Task: estimate the r²SCAN result for electron self-trapping in Mg$_2$PN$_3$ (space group Cmc2$_1$).
Answer: trapping energy 0.02 eV, level below conduction band 2.15 eV and distortion energy 2.13 eV

Q: What does r2SCAN+rVV10 give for the (0001) Y$_2$BiSb surface (space group R-3m) (outermost layer a half layer of Bi, subsurface Y)?
A: The outer atoms move out from slab middle (Bi) is 0.05 Å.

Task: estimate the r2SCAN with HSE06 band edges result for antisite bismuth on the tantalum sublattice in orthorhombic SrBi$_2$Ta$_2$O$_9$ (space group Cmc2$_1$).
Answer: emission width at 300 K (hole capture at charge -2) 0.60 eV

Task: estimate the HSE06 result for carbon diffusing interstitially in bixbyite Y$_2$O$_3$ (-2 charge state) (remark: this method missed its lab check).
Answer: migration barrier (along [0 1 0]) 1.78 eV

Task: estimate the r²SCAN result for an isolated Sn solute atom in L12 Cu$_3$Au (remark: it replaces Au; with a chemical potential of -0.17 eV for the replaced atom).
Answer: heat of solution from its element 0.47 eV

Q: What does r2SCAN+U give for BaVOF4 (space group Fdd2)?
A: The energy of formation is -3.49 eV per atom.

Task: estimate the r2SCAN with HSE06 band edges result for antisite silver on the barium sublattice in BaAgScS$_3$ (space group Pnma) (in the growth regime where the defect forms most readily).
Answer: formation energy with Fermi level at valence band top (charge +1) 1.71 eV, formation energy with Fermi level at valence band top (charge 0) 1.20 eV and formation energy with Fermi level at valence band top (charge -1) 1.24 eV

Task: estimate the r²SCAN result for the (10-1) LiSrBO$_3$ surface (space group P2$_1$/c) (outermost layer LiO, subsurface O, from the bulk band edges).
Answer: electron affinity 0.03 eV